Crystal & Space group & Theory & Electronic DOS in a window of about ±0.2 eV centered on the Fermi energy [states/eV per atom] & Hill shear modulus [GPa] & Young's modulus (Voigt–Reuss–Hill average) [GPa] & Single-crystal elastic constant C11 [GPa] & Single-crystal elastic constant C12 [GPa] & Single-crystal elastic constant C44 [GPa] \\
\hline
cubic K2ScRuO6 & Fm-3m & DFT (LDA) & 0.333 & 93.13 & 234.5 & 344.6 & 70.75 & 71.63 \\